First-principles data

RPBE predicts that the (150) facet of Hf₂ZnN (Cmcm) has an adsorption energy of H by RPBE of -0.58 eV, an adsorption energy of S by RPBE of -3.21 eV and an adsorption energy of H less that of S by RPBE of 2.63 eV.
DFT-r2SCAN gives the (001) facet of Hf₃ZrN (Cm) a surface energy of 1.94 J/m2.